First-principles data

Crystal, Space group, System, Theory, Mean distance to the nearest neighbour [Å], Shortest distance from In to its first shell of neighbours [Å], Longest distance from In to its first shell of neighbours [Å]
AlInGa6Sb8, F-43m, "+3% biaxial strain in the (110) plane, other dimensions held", r2SCAN, 2.712, 2.816, 2.834